Calculated properties

Task: estimate the r²SCAN+rVV10 result for Al₃O₃N (space group R-3m, No. 166).
Answer: formation energy -2.83 eV per atom

Q: What does r²SCAN give for Sc₆Rh₂Sn (space group Immm, No. 71)?
A: The formation energy is -0.69 eV per atom.

Task: estimate the r²SCAN result for FeCo₅Al₄ (space group R-3m, No. 166).
Answer: formation energy -0.45 eV per atom

Task: estimate the r²SCAN+rVV10 result for Lu₅In₃ (space group P6₃/mcm, No. 193).
Answer: formation energy -0.45 eV per atom

Q: What does r²SCAN give for ThCr2Si2-type ScCo₂Si₂?
A: The formation energy is -0.72 eV per atom.

Q: What does r²SCAN+rVV10 give for Sr₂TmNbO₆ (space group Imm2, No. 44)?
A: The formation energy is -3.44 eV per atom.

Task: estimate the r²SCAN result for L12 CrNi₃.
Answer: formation energy 0.02 eV per atom

Task: estimate the HSE06 result for SrTeO₃ (space group P2₁/c, No. 14).
Answer: formation energy -1.95 eV per atom

Q: What does r²SCAN give for SrNi4P3 (space group P4/mmm)?
A: The formation energy is -0.73 eV per atom.

Q: What does r²SCAN+rVV10 give for Ca (space group Im-3m, No. 229)?
A: The formation energy is 0.02 eV per atom.

Task: estimate the r²SCAN result for Ta4ZnB (space group P4/nbm).
Answer: formation energy -0.25 eV per atom

Task: estimate the r²SCAN+U result for Li4Ni3Sn(PO4)4 (space group Pm).
Answer: formation energy -2.22 eV per atom

Task: estimate the r²SCAN+rVV10 result for TlIn₅Se₇ (space group P2₁/m, No. 11).
Answer: formation energy -0.67 eV per atom

Q: What does r²SCAN+D4 give for AlS (space group R3m, No. 160)?
A: The formation energy is -1.01 eV per atom.

Task: estimate the r²SCAN result for Zr₃TaSe₈ (space group R-3m, No. 166).
Answer: formation energy -1.38 eV per atom

Task: estimate the rev-vdW-DF2 result for TiSe₃ (space group P2₁/m, No. 11).
Answer: formation energy -0.86 eV per atom